formula	symmetry	system	method	remark	result
Pd2Pt2GeSi	P-6m2	-	r²SCAN	-	calculated E_g 0.00 eV
Cd₃MgS₂Se₂	Cmm2	-	PET-OMat-S (machine-learned potential)	-	bulk modulus B_0 49 GPa
LuTaO₄	P4̄m2	3 GPa	PET-OMat-S (machine-learned potential)	without LO-TO splitting	highest optical phonon frequency at Γ 671 cm⁻¹
PbSi	Fm3̄m	-	r²SCAN	-	average DOS within approximately ±0.2 eV of the Fermi level 0.563 states/eV per atom; average Fermi velocity 13.56 10⁵ m/s